First-principles data

At the rSCAN level, Ca2In2S5 (P-3m1) (remark: doubtful: it includes the strain energy of another functional's geometry) shows a ΔH_f of -1.49 eV/atom.
According to r²SCAN, a film with its surfaces parallel to the (101) planes of BaCaAsF (about 8 Å thick (on the ordered crystal's own axes)) has an ionization potential of 3.47 eV.
At the GGA-PBEsol level, AlIn3O6 (Imm2) (remark: doubtful) shows a mean high-frequency relative permittivity of 4.873 and a static refractive index n(0) averaged over directions of 2.208.
At the GGA-PBEsol level, K2FeNiCl6 (C2) shows an average distance d_avg from Ni to the 4 nearest atoms of 2.226 Å.
According to LDA, the (110) Ca2CdAsBi surface (Cmc21) (8.6 Å film) has a specific surface energy of 0.90 J/m².
According to PBEsol+SOC, Cr5Ir (P4/mmm) has a theoretical E_g of 0.00 eV.
According to r²SCAN, LiSrAs (Pnma) has a ΔH_f of -1.21 eV/atom.
At the r2SCAN+SOC level, Ta substituting for Ti (site 2 of 2) in Zr2Ti3C5 (Immm) (1 in 15) shows an electronic DOS in a window of about ±0.4 eV centered on the Fermi energy of 0.151 states/eV per atom.
At the GGA-PBEsol level, an In-for-Tl substitution (In_Tl) in Hf2TlC MAX phase (1 in 8) shows an electronic DOS in a window of about ±0.4 eV centered on the Fermi energy of 0.265 states/eV per atom.
At the r²SCAN level, the (100) surface of MoRu4Al3 (I4/mmm) (10.6 Å film) shows a specific surface energy of 2.64 J/m².
At the r²SCAN level, a neutral In-on-Ga antisite defect (In_Ga) (site 2 of 5) in InGa5P2As4 (Cm) (36-atom cell) shows a mean radial shift ⟨Δr⟩ of the defect's first neighbours (negative if inward) of 0.136 Å and a max. displacement of host atoms of 0.144 Å.
According to r²SCAN, a Si-for-Bi substitution (Si_Bi) in Au2SnBi (P-6m2) (1 in 8) has an electronic DOS in a window of about ±0.4 eV centered on the Fermi energy of 0.403 states/eV per atom.